Simulation summary

We ran optB88-vdW//r2SCAN+rVV10 on the reaction BuSH → C4H9S* + H* (by C-H scission; BuSH = butanethiol) on clean TiC(100) (in-plane cell area 1.21 nm²) (remark: r2SCAN+rVV10 missed its lab check on barriers) and found that its reaction barrier from the adsorbed state is 1.26 eV and its ΔE‡ relative to the separated reactants is 0.19 eV.
When N2O adsorbed on hydroxylated α-cristobalite SiO2(101) with 4.9 single Si–OH groups per nm² (adsorbed without dissociation, 0.61/nm²) is calculated with r2SCAN+rVV10, the O-H(surf)···N hydrogen bond length (shortest, H···N) is 2.28 Å, the largest Δd(N-O) on adsorption is -0.003 Å and the largest change in N–N bond distance upon adsorption is -0.001 Å.
When gas-phase ligand exchange between Rh(CH2CHCH2)(CO)2 and AlH3 to form RhH(CO)2 and AlH2(CH2CHCH2) is calculated with r2SCAN-D4//ωB97X-D3(BJ) (remark: not checked against measurements), the reaction enthalpy ΔHr (298 K) is 92.7 kJ mol⁻¹.
When the reaction Si-H + NH3 → Si-NH2 + H2 of one molecule with one Si-H bond in hydrogenated amorphous silicon carbonitride (a-SiCN:H, 39 at.% H, Si36N22C28H54 cell) (at one 1.49 Å bond picked for a low product, with the attacked Si bonded to 1 H, 2 N and 1 C, and the leaving H to 1 Si) is calculated with transition-state theory on r2SCAN+rVV10 (remark: not checked against measurements; the glass is a bond-switching model; other bonds change too; may be several orders of magnitude too high; no tunnelling or back reaction), the lg k at 25 °C (rate constant k in s⁻¹, reactant molecule already beside the bond) is -11.5 and the log10(r/s⁻¹) for the per-bond rate r at 25 °C and an equilibrium gas pressure of 1 bar is -14.7.